Crystal & System & Theory & Remark & Mean bond length of N bound to 3 cations (at the polarization's positive face) [Å] & Mean Bader charge of N bound to 3 cations (at the polarization's positive face) [e] & Mean bond length of NH2 bound to 2 cations (at the polarization's positive face) [Å] & Mean Bader charge of NH2 bound to 2 cations (at the polarization's positive face) [e] & Mean bond length of O bound to 3 cations (at the polarization's positive face) [Å] & Mean Bader charge of O bound to 3 cations (at the polarization's positive face) [e] \\
\hline
Pmn21-HfO$_{2}$ (polar orthorhombic) as a freestanding (011) slab 5 cation layers thick & indexed on a 3.4 × 5.1 × 3.8 Å cell, with 2 × (O replaced by NH) on each face per 43 Å² cell & r2SCAN+rVV10 & not checked against measurements; it may have no barrier to the lower form; only metastable & 2.10 & -1.71 & 2.35 & -0.67 & 2.17 & -1.34 \\